According to evGW@r2SCAN, Cd2SnO4 (Pbam) (-2.4% biaxial strain in the (100) plane) has a calculated VBM–CBM gap of 2.17 eV. According to DD-r2SCANH, B3N2As (I-4m2) (+2.25% uniaxial strain along [110], other dimensions held) has a calculated VBM–CBM gap of 1.94 eV. At the HSE12 level, La6InAgZn4 (I4/mmm) (+2.4% uniaxial strain along [001], other dimensions held) shows a calculated VBM–CBM gap of 0.00 eV. At the DD-PBE0 level, Bi2GeO5 (Cmc21) shows a calculated VBM–CBM gap of 4.11 eV. As measured, Bi2GeO5 (orthorhombic, Cmc21) has an optical gap of 3.35 eV (powder, nanostructure, from absorption edge near 370 nm, nanosheet microflowers, UV-vis diffuse reflectance). At the r2SCAN level, Sn4STe3 (C2/m) shows a calculated VBM–CBM gap of 0.00 eV. At the HSE06 level, MgHgS2 (R3m) shows a calculated VBM–CBM gap of 1.72 eV. According to HSE06, SnPbSi6 (P-42m) has a calculated VBM–CBM gap of 0.34 eV. At the HSE06 level, Zn2SnPbSb4 (I-4) (at 6 GPa) (remark: doubtful) shows a calculated VBM–CBM gap of 0.31 eV.